DFT results

Compound, Symmetry, Functional, Result
Na2Ta2O5F2, I41md, G0W0 with the Bethe-Salpeter equation (from r2SCAN), energy of the lowest-lying direct excitonic state at the G₀W₀+BSE level 5.09 eV; calculated exciton binding energy included in the optical gap 1.05 eV
cubic RbMgH₃, -, G0W0 with the Bethe-Salpeter equation (from r2SCAN), energy of the lowest-lying direct excitonic state at the G₀W₀+BSE level 6.30 eV; calculated exciton binding energy included in the optical gap 0.60 eV
orthorhombic AlAsO₃, Pnma, G0W0 with the Bethe-Salpeter equation (from r2SCAN), energy of the lowest-lying direct excitonic state at the G₀W₀+BSE level 5.14 eV; calculated exciton binding energy included in the optical gap 0.62 eV
monoclinic Cd₂ZnTeO₆, P2₁/c, G0W0 with the Wannier-Mott model (from r2SCAN), energy of the lowest-lying direct excitonic state at the G₀W₀+BSE level 3.05 eV
hexagonal NaGaOSe, P6₃/m, G0W0 with the Wannier-Mott model (from r2SCAN), energy of the lowest-lying direct excitonic state at the G₀W₀+BSE level 4.38 eV
SrHfSeS2, Pnma, G0W0 with the Wannier-Mott model (from r2SCAN), energy of the lowest-lying direct excitonic state at the G₀W₀+BSE level 1.49 eV
triclinic As₈O₁₁, P1, G0W0 with the Bethe-Salpeter equation (from r2SCAN), energy of the lowest-lying direct excitonic state at the G₀W₀+BSE level 3.49 eV; calculated exciton binding energy included in the optical gap 1.23 eV
rhombohedral CsI₂Br, R3m, G0W0 with the Bethe-Salpeter equation (from r2SCAN), energy of the lowest-lying direct excitonic state at the G₀W₀+BSE level 2.49 eV; calculated exciton binding energy included in the optical gap 1.53 eV
tetragonal CdZn(SCN)₄, I-4, G0W0 with the Bethe-Salpeter equation (from r2SCAN), energy of the lowest-lying direct excitonic state at the G₀W₀+BSE level 4.52 eV; calculated exciton binding energy included in the optical gap 1.47 eV
orthorhombic LiBeB₄N₅, Cmcm, G0W0 with the Bethe-Salpeter equation (from r2SCAN), energy of the lowest-lying direct excitonic state at the G₀W₀+BSE level 5.45 eV; calculated exciton binding energy included in the optical gap 0.82 eV
monoclinic LiPb₂Br₅, C2/c, G0W0 with the Bethe-Salpeter equation (from r2SCAN), energy of the lowest-lying direct excitonic state at the G₀W₀+BSE level 4.36 eV; calculated exciton binding energy included in the optical gap 0.31 eV
Cs4Te2Se3S, P1, G0W0 with the Wannier-Mott model (from r2SCAN), energy of the lowest-lying direct excitonic state at the G₀W₀+BSE level 1.88 eV